sodium copper indium selenide (NaCuIn<sub>2</sub>Se<sub>4</sub>) (Aem2) / SevenNet-0+D3(BJ) (machine-learned potential) / frequency of the highest optical mode at Γ in the computed cell: 219.6 cm-1 / total energy with respect to the I-42m-ordered phase: 33.27 meV atom⁻¹